DFT results

MgHf₃C (space group Pm3̄m) | r2SCAN | density of states within about 0.2 eV of the Fermi energy: 0.407 states/eV per atom | Drude plasma energy ħω_p averaged over directions: 3.938 eV | directionally averaged resistivity–mean free path product: 16.52 10⁻¹⁶ Ω m²
Sc₂CoIn (space group P4/mmm), -1.5% (100) biaxial strain, out-of-plane dimension fixed | HSE06 | density of states within about 0.2 eV of the Fermi energy: 0.361 states/eV per atom | electron spin polarization in an energy window around EF: -4.04 % | highest spin moment of any atom: 1.802 Bohr magnetons | strain-induced change in total energy: 5.011 meV atom⁻¹ | average of the two in-plane principal stresses (tension taken as positive): -2.914 GPa
Sc₂AuAl₃ (space group R3̄m) | r2SCAN | density of states within about 0.2 eV of the Fermi energy: 0.730 states/eV per atom | Drude plasma energy ħω_p averaged over directions: 4.820 eV | Drude ħω_p (ab-plane component): 4.545 eV | c-axis Drude plasma frequency: 5.327 eV | directionally averaged resistivity–mean free path product: 10.40 10⁻¹⁶ Ω m² | basal-plane ρλ: 11.93 10⁻¹⁶ Ω m²
PdAuAgIn (space group I4̄m2) | r2SCAN+rVV10 | density of states within about 0.2 eV of the Fermi energy: 0.350 states/eV per atom | avg. Fermi velocity vF: 10.31 10⁵ m/s
TaFePtPd (space group I4̄m2) | LDA | density of states within about 0.2 eV of the Fermi energy: 1.125 states/eV per atom | avg. Fermi velocity vF: 2.545 10⁵ m/s | electron spin polarization in an energy window around EF: -59.70 % | highest spin moment of any atom: 1.640 Bohr magnetons
VWCuPt (space group Pmmm) | BEEF-vdW | density of states within about 0.2 eV of the Fermi energy: 1.051 states/eV per atom | avg. Fermi velocity vF: 3.310 10⁵ m/s
C49 zirconium disilicide, -3% (001) biaxial strain, out-of-plane dimension fixed | PBEsol | density of states within about 0.2 eV of the Fermi energy: 0.188 states/eV per atom | strain-induced change in total energy: 29.69 meV atom⁻¹ | average of the two in-plane principal stresses (tension taken as positive): -10.40 GPa
BaIr2Cu (space group R3m), -2.4% biaxial strain in the (0001) plane | r2SCAN | density of states within about 0.2 eV of the Fermi energy: 0.955 states/eV per atom | avg. Fermi velocity vF: 2.771 10⁵ m/s | strain-induced change in total energy: 31.91 meV atom⁻¹ | average of the two in-plane principal stresses (tension taken as positive): -9.646 GPa
hcp barium, relaxed from Cmcm | OFR2 | density of states within about 0.2 eV of the Fermi energy: 1.683 states/eV per atom | energy relative to bcc: 24.62 meV atom⁻¹
MnPd₅ (space group Cmmm) | r2SCAN | density of states within about 0.2 eV of the Fermi energy: 0.746 states/eV per atom | electron spin polarization in an energy window around EF: -25.09 % | highest spin moment of any atom: 4.264 Bohr magnetons
PbGe (space group C2/m), at 2 GPa | PBEsol | density of states within about 0.2 eV of the Fermi energy: 0.140 states/eV per atom
TiRh₂Cu (space group P4/mmm) | HSE06 | density of states within about 0.2 eV of the Fermi energy: 0.575 states/eV per atom | avg. Fermi velocity vF: 4.106 10⁵ m/s | Hill shear modulus: 93.26 GPa | modulus of elasticity (Hill average): 245.0 GPa | elastic modulus C11: 316.9 GPa | elastic modulus C12: 147.4 GPa
Ni3Sn-type Ti₃In | LDA | density of states within about 0.2 eV of the Fermi energy: 0.987 states/eV per atom
Pd₃Zn (space group P6̄m2), cell parameters taken from Cu₃Zn | HSE06 | density of states within about 0.2 eV of the Fermi energy: 0.478 states/eV per atom | avg. Fermi velocity vF: 6.488 10⁵ m/s
Co2GaGe (space group Fm-3m) | LDA | density of states within about 0.2 eV of the Fermi energy: 0.609 states/eV per atom | avg. Fermi velocity vF: 3.243 10⁵ m/s | electron spin polarization in an energy window around EF: 3.05 % | highest spin moment of any atom: 0.512 Bohr magnetons
ZnAl (space group R-3m) | r2SCAN+D3(BJ)-ATM | density of states within about 0.2 eV of the Fermi energy: 0.306 states/eV per atom
HfTiSe4 (space group P2/m), +2% biaxial strain in the (100) plane, other dimensions held | rVV10 | density of states within about 0.2 eV of the Fermi energy: 0.219 states/eV per atom | strain-induced change in total energy: 7.452 meV atom⁻¹ | average of the two in-plane principal stresses (tension taken as positive): 2.433 GPa
MgV2Ga4 (space group I4/mmm) | AM05 | density of states within about 0.2 eV of the Fermi energy: 0.531 states/eV per atom
Ti₃ZnAl₂ (space group Cmmm) | HSE06 | density of states within about 0.2 eV of the Fermi energy: 0.624 states/eV per atom | Hill shear modulus: 60.07 GPa | modulus of elasticity (Hill average): 154.1 GPa | Poisson's ratio from the Hill-averaged bulk and shear moduli: 0.283 | polycrystalline P-wave velocity: 6.569 km s⁻¹ | polycrystalline shear wave velocity: 3.614 km s⁻¹
HfZrO (space group P3m1) | r2SCAN+D3(BJ) | density of states within about 0.2 eV of the Fermi energy: 0.244 states/eV per atom | avg. Fermi velocity vF: 6.244 10⁵ m/s | Drude plasma energy ħω_p averaged over directions: 4.262 eV | Drude ħω_p (ab-plane component): 3.555 eV | c-axis Drude plasma frequency: 5.404 eV | directionally averaged resistivity–mean free path product: 18.53 10⁻¹⁶ Ω m²
Rh4CuAl5 (space group P-6m2), on the lattice of Ag4CuAl5 | r2SCAN+SOC | density of states within about 0.2 eV of the Fermi energy: 0.629 states/eV per atom
HfTiNb8 (space group Cmmm), +3% biaxial strain in the (010) plane | HSE06 | density of states within about 0.2 eV of the Fermi energy: 1.122 states/eV per atom
CuRh₂ (space group P3̄m1) | r2SCAN | density of states within about 0.2 eV of the Fermi energy: 1.145 states/eV per atom | avg. Fermi velocity vF: 3.935 10⁵ m/s | Drude plasma energy ħω_p averaged over directions: 7.084 eV | Drude ħω_p (ab-plane component): 7.445 eV | c-axis Drude plasma frequency: 6.300 eV | directionally averaged resistivity–mean free path product: 5.774 10⁻¹⁶ Ω m²
MoCrN (space group P4/nmm) | HSE12s | density of states within about 0.2 eV of the Fermi energy: 0.340 states/eV per atom | Hill shear modulus: 171.1 GPa | modulus of elasticity (Hill average): 442.1 GPa | elastic modulus C11: 666.5 GPa | elastic modulus C12: 313.7 GPa | elastic modulus C13: 157.2 GPa
AlLaZnIn₂ (space group I4̄m2), cell parameters taken from MgLaZnIn₂ | PBEsol+D3(BJ) | density of states within about 0.2 eV of the Fermi energy: 0.447 states/eV per atom
Au₃InSb₂ (space group I4/mmm), +3.6% shear deformation between [100] and [001] | rev-vdW-DF2 | density of states within about 0.2 eV of the Fermi energy: 0.463 states/eV per atom | strain-induced change in total energy: 0.311 meV atom⁻¹ | shear stress τ: 0.137 GPa
CaAg₂Ge₂ (space group I4/mmm), cell parameters taken from CaNi₂Ge₂ | HISS | density of states within about 0.2 eV of the Fermi energy: 0.198 states/eV per atom
BaCd3Te4 (space group P4/mmm) | rev-vdW-DF2 | density of states within about 0.2 eV of the Fermi energy: 0.460 states/eV per atom
V₅Pd (space group Cmmm), at 1.5 GPa | r2SCAN+SOC | density of states within about 0.2 eV of the Fermi energy: 0.849 states/eV per atom
PbPtS3Te (space group P3m1) | HSE06 | density of states within about 0.2 eV of the Fermi energy: 0.288 states/eV per atom
Hf₃Co₄Zn (space group R3̄m) | LDA | density of states within about 0.2 eV of the Fermi energy: 0.784 states/eV per atom | electron spin polarization in an energy window around EF: 4.33 % | highest spin moment of any atom: 0.450 Bohr magnetons
V₃Cr (space group Immm) | HSE06 | density of states within about 0.2 eV of the Fermi energy: 0.826 states/eV per atom | avg. Fermi velocity vF: 4.130 10⁵ m/s